compound	case	theory	remark	result
BP (F-43m) with a substitutional tellurium concentration of 1.3×10²¹ cm⁻³ (3.12% of the phosphorus sublattice)	periodic array of neutral dopants, at the undoped r2SCAN lattice, no spin-orbit coupling	HSE06 on r²SCAN geometries	not checked against measurements	valence-band shift ΔEv relative to the undoped crystal, aligned at the host cores -0.042 eV; VBM spectral weight 99 %; Te contribution to the valence band maximum 2.5 %; EC(doped) − EC(undoped) with the host cores aligned -0.121 eV; Bloch character retained by the conduction band edge 99 %; CBM weight on Te 5.6 %
cubic BN (F-43m) with Se at 3.12% of the N positions and a dopant density of 2.7 × 10²¹ /cm³	periodic array of neutral dopants, at the undoped r2SCAN lattice, no spin-orbit coupling	r2SCAN	not checked against measurements	valence-band shift ΔEv relative to the undoped crystal, aligned at the host cores 0.153 eV; VBM spectral weight 89 %; Se contribution to the valence band maximum 9.0 %; EC(doped) − EC(undoped) with the host cores aligned -0.223 eV; Bloch character retained by the conduction band edge 98 %; CBM weight on Se 5.9 %